dissociation of adsorbed Al(CH3)2Cl into Al(CH3)2* and Cl* on the Al/Sc-terminated (111) surface of Al3Sc at a Cp precoverage of 3.0 nm⁻², in-plane cell area 2.03 nm² by optB88-vdW//rev-vdW-DF2 (remark: the same calculation in rev-vdW-DF2 missed its lab check on clean surfaces' barriers; the surface itself rearranges; the saddle has no imaginary mode on a rigid slab; may include a further rebuilding of the surface) -> transition-state energy relative to the adsorbed reactant 0.37 eV
AlN(0001) with 3/4 ML of F (1 ML = one per top-layer Al atom), surface Al atom (bonded to 3 N, and to O of the adsorbate; 1.8 Å below the adsorbate-free surface's top heavy atom) beside intact adsorbed H2O, θ = 1.00 nm⁻² by r2SCAN ΔSCF on r2SCAN+rVV10 geometries (remark: its lab check passed, but had no case like this; the slab has an unscreened polarization field; the slab's own field lowers the top's lines by roughly 0.55 eV against the substrate's; its calibration, in a metal, may not carry over; a bond of the surface opens) -> BE(Al 2p3/2) relative to E_vac of the surface prior to adsorption (single-line experimental calibration) 80.33 eV
single B atom on a pristine freestanding 1H-WSe2 monolayer by rev-vdW-DF2 on r2SCAN+rVV10 geometries (remark: barely checked against measurements; a lower site may be missing) -> adsorption energy at the most favorable site (isolated-atom reference, positive if exothermic) 3.28 eV
clean m-ZrO2(-111), surface O atom (bonded to 3 Zr, and to Zr of the adsorbate; 0.4 Å below the adsorbate-free surface's top heavy atom) beside intact adsorbed Zr(NMe2)4, θ = 0.75 nm⁻² by r2SCAN on r2SCAN+rVV10 geometries (remark: at best metastable, as a reacted form is lower) -> ground-state partial charge on O from Bader analysis -1.39 e, Bader charge on O in the core-hole state, including the charge of the hole -0.85 e
ScN (scandium nitride) (space group Fm-3m, no. 225), under (111)[11-2] shear, all other stress components relaxed by r2SCAN meta-GGA (remark: past the first instability in r2SCAN) -> bond distance r_Sc–N (bond with the largest elongation, shear strain 10.5%) 2.319 Å, bond distance r_Sc–N (bond with the largest elongation, shear strain 14%) 2.347 Å, bond distance r_Sc–N (bond with the largest elongation, shear strain 17.5%) 2.377 Å, bond distance r_Sc–N (bond with the largest elongation, shear strain 21%) 2.410 Å, bond distance r_Sc–N (bond with the largest elongation, shear strain 24.5%) 2.445 Å, bond distance r_Sc–N (bond with the largest elongation, shear strain 28%) 2.482 Å
SiH3N(CH3)2(ads) → SiH2N(CH3)2(ads) + H(ads) on WSi2(112) (tetragonal, Si termination, F precoverage 14.5 nm⁻²), in-plane cell area 1.24 nm² by r2SCAN+rVV10//rev-vdW-DF2 (remark: the same calculation in rev-vdW-DF2 missed its lab check on clean surfaces' barriers; the layer has a lower arrangement that the search missed; the surface itself rearranges; the layer rearranges into a higher form than its reference, and a lower one may exist; may include a further rebuilding of the surface; it binds differently on the clean surface) -> transition-state energy relative to that on the clean surface, both referenced to the gas phase 0.95 eV
amorphous phase of In-Ga-Zn-O with 4:1:1 cation stoichiometry, O atom (neighbours Zn at 2.08 Å (which has 5 O), In at 2.10 Å (6 O), In at 2.14 Å (6 O), In at 2.30 Å (6 O)), no defects, quench #5, broadening = 1 eV, energy calibrated to expt. ZnO peak by LAK with a full core hole on r2SCAN geometries (remark: such values missed their lab check; a learned potential made the glass) -> X-ray absorption onset E_onset at the O K edge (0.25 Mb criterion) 531.71 eV, intensity-weighted mean energy of the O K-edge absorption (528–548 eV) 538.23 eV, energy position of peak 1 of 2 in the O K-edge X-ray absorption near-edge structure 533.7 eV, absorption peak position E_peak at the O K edge (peak 2 of 2) 538.8 eV
zinc cluster containing 6 atoms, supported on copper(100), lowest-energy structure lying parallel to the surface by r2SCAN+rVV10 -> min. d(Zn–Zn), intracluster 2.56 Å, d_min(Cu_surf) 2.43 Å, qB(cluster) 0.60 e, cluster-projected net spin moment, Hirshfeld scheme 0.0 μB, cluster–substrate binding energy excluding the relaxation of the detached cluster (positive = bound) 10.57 eV
bilayer of GaSe-type GaInS2 (S-Ga-In-S from the bottom) on ZrS2 in AbC BccB stacking, site order bottom to top, uppercase = anion, coherently strained layers by HSE06 on r2SCAN+rVV10 geometries (remark: not checked against measurements) -> calculated energy gap 1.58 eV
monolayer of MoSe2 atop a polar In2S3 monolayer isostructural with α-In2Se3, 2×2/√3×√3 interface, twist θ = 30°, polar sheet strained to commensurability, its P toward MoSe2, contact on its CN = 4 side by HSE06-D3(BJ) on r2SCAN+rVV10 geometries (remark: not checked against measurements) -> electrostatic potential offset of the upper vacuum from the lower vacuum 1.710 V
InGaZnO4 (IGZO) (space group P2/m, no. 10), vacancy on the zinc sublattice paired with an aluminum-on-gallium substitution (V_Zn–Al_Ga), cation-ordered structure, total magnetic moment 1 μB for q = -1 and 0 μB for q = -2 by HSE06 hybrid DFT (remark: one charge is never the lowest (negative U); the carrier changes its orbital on the way; from an extrapolated curve; such barriers missed their lab check, and real ones can be far lower) -> classical barrier for hole capture at charge state -2 (configuration-coordinate diagram) 0.00 eV
Si (Fd-3m) with Mn on 3.12% of the Si sites (1.5×10²¹ cm⁻³), periodic array of neutral dopants, at the undoped r2SCAN lattice by r2SCAN meta-GGA (remark: not checked against measurements) -> calculated Eg(strained) − Eg(unstrained) for the dopant-induced lattice strain alone 0.009 eV
Mo(110)-(2×1)-O (θ = 1/2, 3-fold hollow sites), surface O atom (bonded to 3 Mo, and to Si of the adsorbate; 0.2 Å above the adsorbate-free surface's top heavy atom) beside the adsorbed product of the step SiH3(NiPr2) → SiH3* + NiPr2*, θ = 0.89 nm⁻² by RPBE ΔSCF on r2SCAN+rVV10 geometries (remark: its lab check passed, but had no case like this; the product may have lower forms) -> O 1s binding energy (referenced to the Fermi level, calibrated to one measured line) 531.69 eV
fluorinated (-111) surface of monoclinic HfO2 with 18.3 F atoms per nm², ligand transfer F* + TiCl4 → Cl* + TiFCl3, which hands Cl to a top Hf atom (originally bonded to 5 F and 3 O), surface area of 1.31 nm² per cell by rev-vdW-DF2//r2SCAN+rVV10 (remark: not checked against measurements; the ligand ends on another atom; the starting site has a lower form; the surface is metastable, as it has a lower form) -> E(separated products) − E(most strongly bound state found) 0.88 eV
missing oxygen atom near the interface of o-Hf0.5Zr0.5O2(100) on a-SiO2, 3.0 Å into the orthorhombic Hf0.5Zr0.5O2 from interface 1, total charge +2, reaction: H in the O vacancy + H on a nearby anion → the vacancy + H2 by r2SCAN + transition-state theory with a kT/h prefactor (remark: one path at one site in one model; the reactants have a lower arrangement; not checked against measurements) -> log10 of the ZPE-corrected forward rate constant in s⁻¹ at 125 °C 8.1, log10 of the ZPE-corrected forward rate constant in s⁻¹ at 400 °C 10.3
amorphous phase of In-Ga-Zn-O with 1:2:1 cation stoichiometry, O atom (bonded to 2 In and 1 Zn; 3.11 Å from the defect) at an O vacancy (charge 0; the missing O was bonded to 2 In, 1 Ga and 1 Zn; nearest metals Zn at 1.7 Å, In at 2.1 Å, In at 2.1 Å, Ga at 2.5 Å and In at 3.3 Å) by r2SCAN meta-GGA (remark: such values missed their lab check; a learned potential made the glass) -> ¹⁷O quadrupole coupling C_Q (eQV_zz/h) 4.48 MHz, asymmetry parameter η of the electric field gradient tensor 0.16
α-cristobalite SiO2(101) slab with 4.9 single Si–OH groups per square nanometer of surface, reaction O-GeH3* + H2O → O-GeH2(OH)* + H2 (co-reactant's ligand exchange; following O-H* + Ge2H6 → O-GeH3* + GeH4; the grafted Ge is bonded to one O of the surface; GeH3 = germyl), in-plane supercell area of 1.63 nm² by r2SCAN+rVV10 -> calculated band gap of the thin slab before the reaction step (surface states included) 6.47 eV, calculated thin-slab band gap including surface states at the transition state 5.30 eV, calculated thin-slab band gap with surface states for the product surface after any gaseous product has desorbed 6.42 eV
amorphous In-Ga-Zn oxide (In:Ga:Zn = 10:1:1), In atom (bonded to 4 O and 1 H; to 5 O without the defect; 1.93 Å from the defect) at an O vacancy holding two H (charge +2; as one H on metal and a hydroxyl; the missing O was bonded to 2 In and 1 Ga; nearest metals Ga at 1.8 Å, In at 2.0 Å, In at 2.3 Å, In at 3.2 Å and In at 3.5 Å) by r2SCAN meta-GGA (remark: such values missed their lab check, which had only other elements; a learned potential made the glass) -> C_Q(¹¹⁵In) 206 MHz, asymmetry parameter η of the electric field gradient tensor 0.83
surface-bound atomic boron on tungsten (110), most favorable site, 1.8 B atoms nm⁻² by rev-vdW-DF2 (remark: this method missed its lab check on pure metals) -> adsorption energy for BH3(g) + * → B* + 3/2 H2(g) (negative if exothermic) -1.19 eV
gallium aluminum phosphide (GaAl3P4) (space group P-43m, no. 215), lithium-on-gallium substitution (Li_Ga), atomically ordered alloy by r2SCAN meta-GGA -> Bader charge on Li for defect charge state q = +4 0.86 e, Bader charge on Li for defect charge state q = -2 0.85 e
4H-silicon carbide (space group P63mc, no. 186), silicon-on-carbon antisite defect paired with a boron-on-carbon substitution (Si_C–B_C), 4H polytype, charge 0, spin 1/2, on the quasi-cubic site of C and the quasi-cubic site of C, about C1 symmetry, nucleus: Si with 4 C at 1.88 to 1.89 Å, 4.78 Å from the atom with the most spin by HSE06 hybrid DFT (remark: the isotropic part lacks core polarization) -> ²⁹Si a_iso -9.67 MHz, axial spin-dipolar term b of the ²⁹Si A-tensor (A∥ = a_iso + 2b) -1.87 MHz
O_i point defect near the interface of a-Al2O3 on a-In3GaZn2O8, distance 2.3 Å into a-Al2O3 from interface 1, bonding: 2 O (q = +2), 1 Al + 1 In + 1 Zn (q = -2) by HSE06 hybrid DFT (remark: one site in one model; its depth differs with its charge; this method missed its lab check) -> Fermi-contact term A_iso for O-17, atom of highest spin density, q = +1 -52.3 MHz
WC (tungsten carbide) (space group P-6m2, no. 187), tantalum diffusion by exchange with a vacancy, substituting for W, as a complex with a vacant W site by RPBE on r2SCAN geometries (remark: not checked against measurements) -> solute–vacancy binding enthalpy at 0 K (positive when the pair is bound) 0.27 eV
MgO (magnesium oxide) (space group Fm-3m, no. 225), platinum-on-magnesium substitution (Pt_Mg), charge +1, spin 1/2, about D4h symmetry, nucleus: Mg with 6 O at 2.07 to 2.18 Å, 4.24 Å from the atom with the most spin, mean of 4 alike by HSE06 hybrid DFT (remark: the isotropic part lacks core polarization) -> ²⁵Mg A-tensor eigenvalue closest to zero -0.41 MHz, intermediate-magnitude principal value of the ²⁵Mg hyperfine tensor -0.42 MHz, largest-magnitude principal value of the ²⁵Mg hyperfine tensor -0.70 MHz